Calculated properties

Task: estimate the r2SCAN ΔSCF on r2SCAN+rVV10 geometries result for an Al atom (in C2H6Al; bonded to 2 C, and to 3 N of the surface) of the adsorbed product of the step N-H* + AlMe3 → N-AlMe2* + CH4 on β-Si3N4(0001) with 6.0 NH2 and 6.0 NH per nm² (coverage 0.67 per nm²) (remark: not checked against measurements; the product may have lower forms).
Answer: core-level Al 2p3/2 binding-energy shift (relative to Al bonded to 3 C in gaseous AlMe3) -2.66 eV, initial-state part of the Al 2p3/2 shift (relative to Al bonded to 3 C in gaseous AlMe3) -1.12 eV and final-state (screening) part of the Al 2p3/2 shift (relative to Al bonded to 3 C in gaseous AlMe3) -1.54 eV